Computed values

## Ba1 Co2 N2 (space group I4/mcm), B$_{N}$, 1 of 12 replaced
HSE06 results
substitution energy: 1.03 eV

## As2 Bi1 S4 (space group P1), Ge$_{Bi}$ (site 1 of 2), 1 of 4 replaced
r2SCAN results
substitution energy: 0.68 eV

## Co2FeAl (space group Fm-3m), Ti substituting for Co, 1 in 16
r2SCAN results
remark: doubtful
substitution energy: 1.06 eV

## S2 Se1 Te1 W2 (space group P3m1), Po$_{Te}$ (site 1 of 2), 1 of 8 replaced
rev-vdW-DF2 results
remark: doubtful: it includes the strain energy of another functional's geometry
substitution energy: 0.71 eV